Calculated properties

With r2SCAN+rVV10, we obtain for the (001) surface of tetragonal Bi<sub>3</sub>Sr<sub>6</sub>O<sub>2</sub> (I4/mmm) (Sr-terminated, with Bi beneath) a vacuum work function of 3.70 eV. With r2SCAN, we obtain for the (101) surface of Ni4Pt (I4/m) (ending in Ni over Ni and Pt) a vacuum work function of 4.50 eV. Calculations on the (10-10) surface of hexagonal RuTiP (P-62m) (RuTiP-terminated, with Ru beneath) with r2SCAN yield a vacuum work function of 4.40 eV. Calculations on the (100) surface of Ba2Ir2InSn3 (Cm) (ending in half a plane of Ba over Ba and 2 Sn) with r2SCAN yield a vacuum work function of 2.06 eV. With r2SCAN, we obtain for the (10-11) surface of hexagonal Sn<sub>3</sub>Zr<sub>5</sub>P (P6<sub>3</sub>/mcm) (terminated by a half layer of Zr<sub>2</sub>P, with ZrSn beneath) a vacuum work function of 3.74 eV. Calculations on the (110) surface of YAl (Cmcm) (ending in Y over Al) with r2SCAN yield a vacuum work function of 2.39 eV. With r2SCAN, we obtain for the (101) surface of orthorhombic InRu<sub>2</sub>Y<sub>6</sub> (Immm) (terminated by a half layer of In, with Ru beneath) a vacuum work function of 3.67 eV. Calculations on the (111) surface of spinel Ni<sub>3</sub>O<sub>4</sub> (Ni-terminated, with 4 O beneath) with r2SCAN yield a vacuum work function of 5.82 eV. With r2SCAN, we obtain for the (111) surface of cubic GaSc<sub>3</sub>N (Pm-3m) (terminated by a half layer of N, with Sc<sub>3</sub>Ga beneath) a vacuum work function of 4.26 eV. Calculations on the (110) surface of Mn2FeSi (F-43m) (ending in Mn2FeSi over Mn2FeSi) with r2SCAN yield a vacuum work function of 4.74 eV. Calculations on the (210) surface of orthorhombic HfAs<sub>2</sub> (Pnma) (Hf-terminated, with As beneath) with r2SCAN yield a vacuum work function of 4.60 eV. With r2SCAN, we obtain for the (111) surface of cubic MgSc<sub>3</sub>O (Pm-3m) (O-terminated, with Sc<sub>3</sub>Mg beneath) a vacuum work function of 4.20 eV. With r2SCAN, we obtain for the (110) surface of cubic GaMnNi<sub>2</sub> (Fm-3m) (GaMnNi2-terminated, with GaMnNi2 beneath) a vacuum work function of 4.67 eV. With r2SCAN, we obtain for the (10-11) surface of CeNi2Al3 (P6/mmm) (ending in Ni over Al) a vacuum work function of 4.33 eV. Calculations on the (110) surface of orthorhombic Sn<sub>3</sub>Sc (Cmcm) (Sc-terminated, with Sn beneath) with r2SCAN yield a vacuum work function of 3.78 eV. Calculations on the (100) surface of tetragonal NiNb<sub>4</sub>Si (P4/mcc) (terminated by a half layer of Ni, with Nb beneath) with r2SCAN yield a vacuum work function of 4.09 eV.